First-principles data

Ir substituting for Re at the I2 intrinsic stacking fault on (0001) in Re (P63/mmc, no. 194) was studied in PBEsol on r²SCAN geometries (remark: not checked against measurements), where its E_seg at the site nearest the fault plane, negative for binding equals 0.278 eV and its segregation energy at the lowest-energy site near the fault (negative = bound) equals 0.001 eV. Substitutional Co on the Zr site at the coherent (111) twin boundary with the mirror plane on the cation layer in ZrN (Fm-3m, no. 225) was studied in r2SCAN (remark: not checked against measurements; the reference site may not be converged), where its E_seg at the site nearest the fault plane, negative for binding equals 0.828 eV, its segregation energy at the lowest-energy site near the fault (negative = bound) equals 0.070 eV and its change in fault energy per 1% of sites, estimated for a dilute random solid solution equals 14.6 mJ/m². Within HSE06 on r²SCAN geometries (VASP), an interstitial helium atom at a (0001) fault with stacking sequence (4,1) in SiC (P63mc, no. 186) (4H stacking, Zhdanov indices ordered towards the Si face, total charge 0 e) (remark: not checked against measurements) is found to have a fault segregation energy, minimum-energy site near the middle of the fault, negative for attraction of -0.009 eV. V on C's site at the intrinsic stacking fault on (111) in C (Fd-3m) (charge +1) was studied in PBEsol on rescaled r²SCAN geometries (VASP) (remark: not checked against measurements; a lower structure may be missing), where its E_seg at the site nearest the fault plane, negative for binding equals -0.455 eV. Interstitial O at the coherent twin boundary on (112) in Ta (Im-3m) (after sliding sideways from the ideal structure) was studied in r2SCAN (remark: not checked against measurements; may be too low, as whole planes slid; may not be converged with the cell's size), where its ΔE_seg, most favourable site in the fault, negative values favouring segregation equals -0.450 eV. Pd_Si in IrSi(011) (Si-terminated, top-plane site) (cell edges b₀ < a₀ < c₀) was studied in rev-vdW-DF2 (remark: this method missed its lab check on pure metals; reference state: a whole plane shifted sideways, so it may depend on the slab's size), where its energy change on moving the impurity to this site from an equivalent site 4.5 Å below the surface equals -1.11 eV. Within r2SCAN, Ag substituting for Nb at the (112) coherent twin boundary in Nb (Im-3m, no. 229) (after in-plane rigid-body translation from the ideal configuration) (remark: not checked against measurements; the reference site may not be converged) is found to have an E_seg at the site nearest the fault plane, negative for binding of -0.052 eV. Within RPBE on rescaled rev-vdW-DF2 geometries, Ir replacing one Si atom at a depth of 0.6 Å in Ni-terminated δ-Ni2Si(100) (cell edges b₀ < a₀ < c₀) (remark: the same calculation in rev-vdW-DF2 missed its lab check on pure metals) is found to have an energy change on moving the impurity to this site from an equivalent site 3.5 Å below the surface of -0.38 eV.